DFT results

r²SCAN run on Ti4ZnAl11 (space group #99) finished: net magnetization = 0.00 μB per atom
r2SCAN+rVV10 run on NaLiNb2Te4 (space group C2/m) finished: crystal density = 6.20 g/cm^3, formation energy with respect to competing phases = 39 meV/atom, cohesive energy of the solid = 4.01 eV/atom, total density of states (TDOS) at EF = 0.27 per eV per atom
r²SCAN run on TiSb12O20 (space group #197) finished: formation energy = -1.50 eV/atom
r²SCAN run on V3Ni2Si (space group #227) finished: mean formation energy of a set of vacancies = 2.25 eV
r²SCAN run on Sc27GeN24 (space group P3m1) finished: crystal density = 4.24 g/cm^3, formation energy with respect to competing phases = 23 meV/atom, cohesive energy of the solid = 6.42 eV/atom, total density of states (TDOS) at EF = 0.14 per eV per atom
HSE06 run on Zn8Sc3Ti10Ta3O40 (space group #6) finished: theoretical E_gap = 4.21 eV
r²SCAN run on K3Pd8Hg (space group #160) finished: rigidity modulus = 33 GPa, Young modulus = 86 GPa
r2SCAN+rVV10, against HSE06's band edges run on MoSeCl (space group #2), H interstitial defect finished: deepest defect level measured from the nearest band edge = 0.66 eV, position of the defect's donor level below E_CBM = 0.91 eV, acceptor CTL w.r.t. VBM = 0.79 eV, defect formation energy of interstitial hydrogen in the +1 charge state for EF at the top of the valence band = 1.63 eV